{"formula": "hexagonal HgAs2O3", "sg": "#191", "xc": "optB86b-vdW", "formation energy [eV per atom]": -0.91}
{"formula": "orthorhombic AcPd2In", "sg": "#62", "xc": "r2SCAN", "magnetic moment [μB per atom]": 0.00}
{"formula": "Ba2ThP2", "sg": "P-3m1", "xc": "r2SCAN+rVV10", "magnetic moment [μB per atom]": 0.00}
{"formula": "orthorhombic CuAlTe2", "sg": "#65", "xc": "r2SCAN", "magnetic moment [μB per atom]": 0.00}
{"formula": "monoclinic LiRhF4", "sg": "#14", "xc": "r2SCAN, for its lowest face", "surface energy [J/m²]": 0.62, "ionisation energy of the face [eV]": 5.32}
{"formula": "three-coordinated O vacancy next to Ti and Al dopants in HfO2 (Δμ(O) = −1.7 eV)", "xc": "VASP (HSE06 single points, Freysoldt)", "remark": "Fermi level 2 eV below the conduction edge", "formation energy [eV]": 3.38}
{"formula": "Na2MgF4", "sg": "I4/mmm", "case": "(101) surface", "xc": "r2SCAN", "surface energy [J/m²]": 0.44}
{"formula": "tetragonal AcPdP", "sg": "#109", "case": "(110) face", "xc": "r2SCAN", "surface energy [J/m²]": 1.06}
{"formula": "polycrystalline Cu containing 0.5% Zr (grain size 30 nm, Σ5(310) boundaries)", "xc": "VASP (PBEsol) with Borisov's relation", "solute left in the grains [at%]": 0.124, "segregation energy [eV]": -1.75}
{"formula": "cubic TlMgF3", "sg": "#221", "xc": "r2SCAN", "formation energy [eV per atom]": -3.07}
{"formula": "3R-TaSe2", "sg": "R3m", "xc": "rev-vdW-DF2", "magnetic moment [μB per atom]": 0.00}
{"formula": "layered alpha-LiAlO2", "xc": "r2SCAN", "hole self-trapping energy [eV]": 0.73, "depth of the self-trapped hole's level [eV]": 2.25}
{"formula": "monoclinic GaAsO4", "sg": "#14", "xc": "r2SCAN+rVV10", "density [g/cm³]": 6.13, "cohesive energy [eV/atom]": 4.62, "expt.": "GaAsO4 (hexagonal, P3121): density = 4.2 g/cm³"}
{"formula": "hexagonal Ti5Sn3", "sg": "#193", "case": "(0001) face", "xc": "RPBE", "adsorption energy of H by RPBE [eV]": -1.19, "adsorption energy of O by RPBE [eV]": -3.17, "adsorption energy of H less that of O by RPBE [eV]": 1.99}
{"formula": "hexagonal PaB2", "sg": "#191", "case": "(11-20) face", "xc": "PBE", "surface energy [J/m²]": 2.68}
{"formula": "tetragonal Sm5Pd2Sb", "sg": "#140", "xc": "r2SCAN", "remark": "4f moments left out", "magnetic moment [μB per atom]": 0.00}
{"formula": "monoclinic LaInF6", "sg": "#11", "xc": "r2SCAN", "calculated band gap [eV]": 5.95}
{"formula": "cubic GeSi10N12", "sg": "#217", "xc": "HSE06", "calculated least direct gap [eV]": 5.25}
{"formula": "AlSb, doped with 10^17 cm⁻³ Ge, grown at 800 °C with anion share 0", "xc": "Our DFT code (r2SCAN)", "log10 of the holes per cm³": 16.97, "log10 of the solubility per cm³": 20.32, "supersaturation [eV]": -1.22}
{"formula": "orthorhombic CsHf3Pd5", "sg": "#38", "case": "(001) face", "xc": "r2SCAN+rVV10", "surface energy [J/m²]": 0.09}
{"formula": "tetragonal UAs2", "sg": "#129", "xc": "r2SCAN", "density [g/cm³]": 9.80, "energy above competing phases [meV/atom]": -50, "cohesive energy [eV/atom]": 4.62, "states at Fermi level [per eV per atom]": 0.46}
{"formula": "tetragonal LiHS", "sg": "#129", "case": "(103) face", "xc": "r2SCAN+rVV10", "surface energy [J/m²]": 0.20}
{"formula": "BaSrPdHg", "sg": "F-43m", "case": "(331) surface", "xc": "r2SCAN+rVV10", "surface energy [J/m²]": 0.64}
{"formula": "Na2HfO3", "sg": "C2/c", "xc": "r2SCAN", "binding energy of a hydrogen-like donor [meV]": 64.64, "orbital radius of a hydrogen-like donor [Å]": 9.3, "static permittivity that screens a point charge": 12.0}
{"formula": "tetragonal RbAcRh4As4", "sg": "#123", "xc": "r2SCAN+rVV10", "magnetic moment [μB per atom]": 0.00}
{"formula": "cubic TaReO6", "sg": "#225", "xc": "r2SCAN", "volume [Å³ per atom]": 13.9}
{"formula": "trigonal Mn2SCl2", "sg": "#164", "xc": "r2SCAN+rVV10", "exfoliation energy [meV/Å²]": 14.3, "exfoliation energy without the dispersion term [meV/Å²]": 1.9}
{"formula": "monoclinic ordered Ir2In1.5Ga0.5B", "sg": "#5", "case": "(010) face", "xc": "the study of adsorption in BEEF-vdW (on RPBE's structures)", "spread of the adsorption energy of H over BEEF-vdW's ensemble [eV]": 0.09}
{"formula": "cubic EuPtSi", "sg": "#198", "xc": "r2SCAN", "formation energy [eV per atom]": -1.14}
{"formula": "orthorhombic ThIF3", "sg": "#62", "xc": "r2SCAN+rVV10", "volume [Å³ per atom]": 18.6}
{"formula": "orthorhombic La2OsGe2", "sg": "#63", "xc": "r2SCAN+rVV10", "volume [Å³ per atom]": 23.8}
{"formula": "monoclinic Be3HCO3(OH)", "sg": "#6", "xc": "DD-r2SCANH", "calculated band gap [eV]": 8.51}